{"formula": "In₃Zn₃Sc₂", "sg": "P6̄m2, No. 187", "xc": "r²SCAN", "unscreened plasma frequency [eV]": 4.32, "root-mean-square Fermi velocity [×10⁵ m/s]": 6.03, "electrical resistivity times electron MFP [×10⁻¹⁶ Ω m²]": 17.0, "min. plasma freq. [eV]": 4.22, "ωp,max [eV]": 4.37, "resistivity × MFP along the best axis [×10⁻¹⁶ Ω m²]": 15.8}
{"formula": "AgCuLa₂As₂O₂", "sg": "P4̄m2, No. 115", "xc": "r²SCAN", "unscreened plasma frequency [eV]": 2.97, "root-mean-square Fermi velocity [×10⁵ m/s]": 3.65, "electrical resistivity times electron MFP [×10⁻¹⁶ Ω m²]": 21.4, "min. plasma freq. [eV]": 1.10, "ωp,max [eV]": 3.55, "resistivity × MFP along the best axis [×10⁻¹⁶ Ω m²]": 15.1}
{"formula": "AuNiZr₄", "sg": "P4/mcc, No. 124", "xc": "r²SCAN", "unscreened plasma frequency [eV]": 2.46, "root-mean-square Fermi velocity [×10⁵ m/s]": 2.34, "electrical resistivity times electron MFP [×10⁻¹⁶ Ω m²]": 20.5, "min. plasma freq. [eV]": 2.24, "ωp,max [eV]": 2.86, "resistivity × MFP along the best axis [×10⁻¹⁶ Ω m²]": 14.9}
{"formula": "Ni₄Mg₈B", "sg": "Fd3̄m, No. 227", "xc": "r²SCAN", "unscreened plasma frequency [eV]": 3.31, "root-mean-square Fermi velocity [×10⁵ m/s]": 4.86, "electrical resistivity times electron MFP [×10⁻¹⁶ Ω m²]": 22.8}
{"formula": "CoFe₃As₄", "sg": "Pm, No. 6", "xc": "r²SCAN", "unscreened plasma frequency [eV]": 1.79, "root-mean-square Fermi velocity [×10⁵ m/s]": 2.29, "electrical resistivity times electron MFP [×10⁻¹⁶ Ω m²]": 39.3, "min. plasma freq. [eV]": 0.99, "ωp,max [eV]": 2.08, "resistivity × MFP along the best axis [×10⁻¹⁶ Ω m²]": 30.1}
{"formula": "Sr4RhZn3", "sg": "Pmm2", "xc": "r²SCAN", "unscreened plasma frequency [eV]": 3.16, "root-mean-square Fermi velocity [×10⁵ m/s]": 4.48, "electrical resistivity times electron MFP [×10⁻¹⁶ Ω m²]": 23.8, "min. plasma freq. [eV]": 1.87, "ωp,max [eV]": 4.19, "resistivity × MFP along the best axis [×10⁻¹⁶ Ω m²]": 15.1}
{"formula": "Ga₃PdLa₂", "sg": "P6₃/mmc, No. 194", "xc": "r²SCAN", "unscreened plasma frequency [eV]": 3.58, "root-mean-square Fermi velocity [×10⁵ m/s]": 4.83, "electrical resistivity times electron MFP [×10⁻¹⁶ Ω m²]": 20.6, "min. plasma freq. [eV]": 3.39, "ωp,max [eV]": 3.93, "resistivity × MFP along the best axis [×10⁻¹⁶ Ω m²]": 14.3}
{"formula": "Al₂La₃Ba", "sg": "Pmc2₁, No. 26", "xc": "r²SCAN", "unscreened plasma frequency [eV]": 1.86, "root-mean-square Fermi velocity [×10⁵ m/s]": 2.17, "electrical resistivity times electron MFP [×10⁻¹⁶ Ω m²]": 33.2, "min. plasma freq. [eV]": 1.45, "ωp,max [eV]": 2.16, "resistivity × MFP along the best axis [×10⁻¹⁶ Ω m²]": 25.1}
{"formula": "Ba₈P₅Se", "sg": "I4̄, No. 82", "xc": "r²SCAN+rVV10", "unscreened plasma frequency [eV]": 1.04, "root-mean-square Fermi velocity [×10⁵ m/s]": 1.27, "electrical resistivity times electron MFP [×10⁻¹⁶ Ω m²]": 67.8, "min. plasma freq. [eV]": 1.01, "ωp,max [eV]": 1.10, "resistivity × MFP along the best axis [×10⁻¹⁶ Ω m²]": 58.3}
{"formula": "Sc₅Se₅S₂", "sg": "C2/m, No. 12", "xc": "r²SCAN", "unscreened plasma frequency [eV]": 1.89, "root-mean-square Fermi velocity [×10⁵ m/s]": 3.92, "electrical resistivity times electron MFP [×10⁻¹⁶ Ω m²]": 58.0, "min. plasma freq. [eV]": 0.95, "ωp,max [eV]": 2.80, "resistivity × MFP along the best axis [×10⁻¹⁶ Ω m²]": 27.6}
{"formula": "Rh₅BaP₂", "sg": "Immm, No. 71", "xc": "r²SCAN", "unscreened plasma frequency [eV]": 3.52, "root-mean-square Fermi velocity [×10⁵ m/s]": 4.72, "electrical resistivity times electron MFP [×10⁻¹⁶ Ω m²]": 20.0, "min. plasma freq. [eV]": 3.09, "ωp,max [eV]": 3.92, "resistivity × MFP along the best axis [×10⁻¹⁶ Ω m²]": 16.3}
{"formula": "Ga₂Pt₃Y", "sg": "P6/mmm, No. 191", "xc": "r²SCAN", "unscreened plasma frequency [eV]": 5.96, "root-mean-square Fermi velocity [×10⁵ m/s]": 9.04, "electrical resistivity times electron MFP [×10⁻¹⁶ Ω m²]": 13.1, "min. plasma freq. [eV]": 3.75, "ωp,max [eV]": 8.85, "resistivity × MFP along the best axis [×10⁻¹⁶ Ω m²]": 6.47}
{"formula": "VRe", "sg": "Pm-3m", "xc": "r²SCAN", "unscreened plasma frequency [eV]": 5.36, "root-mean-square Fermi velocity [×10⁵ m/s]": 5.66, "electrical resistivity times electron MFP [×10⁻¹⁶ Ω m²]": 10.6}
{"formula": "Al₃NiCa", "sg": "Pnma, No. 62", "xc": "r²SCAN", "unscreened plasma frequency [eV]": 3.58, "root-mean-square Fermi velocity [×10⁵ m/s]": 5.28, "electrical resistivity times electron MFP [×10⁻¹⁶ Ω m²]": 21.5, "min. plasma freq. [eV]": 2.78, "ωp,max [eV]": 4.71, "resistivity × MFP along the best axis [×10⁻¹⁶ Ω m²]": 13.2}
{"formula": "CaLa4Te5", "sg": "I4/m", "xc": "r²SCAN+rVV10", "unscreened plasma frequency [eV]": 3.83, "root-mean-square Fermi velocity [×10⁵ m/s]": 5.71, "electrical resistivity times electron MFP [×10⁻¹⁶ Ω m²]": 20.2, "min. plasma freq. [eV]": 3.57, "ωp,max [eV]": 4.32, "resistivity × MFP along the best axis [×10⁻¹⁶ Ω m²]": 16.3}
{"formula": "Ga₇AgEu₂", "sg": "P4̄m2, No. 115", "xc": "r²SCAN", "unscreened plasma frequency [eV]": 3.54, "root-mean-square Fermi velocity [×10⁵ m/s]": 5.30, "electrical resistivity times electron MFP [×10⁻¹⁶ Ω m²]": 22.0, "min. plasma freq. [eV]": 2.46, "ωp,max [eV]": 3.97, "resistivity × MFP along the best axis [×10⁻¹⁶ Ω m²]": 18.1}